Computed values

1. zinc-blende CdTe [F-43m], interstitial Te, charge +2, atom: Te with 3 Te at 2.80 to 3.04 Å and 3 Cd at 3.14 to 3.28 Å, part of the defect: DFT-r2SCAN (remark: metastable, as the same atoms form a lower defect) Bader charge of Te (ground state) 0.00 e